With PBEsol, we obtain for a single Ti adatom on Rh(111) under 1.5% of biaxial compression a shortest distance to an Rh atom at the most stable adsorption site of 2.29 Å, an adatom height at the lowest-energy site, relative to the outermost atom of the clean surface of 1.72 Å, a Bader partial charge at the energetically preferred site of 1.16 e, an adatom spin moment magnitude (Hirshfeld) at the preferred adsorption site of 0.00 μB and an energy cost of moving from the fcc to the hcp hollow of -0.202 eV.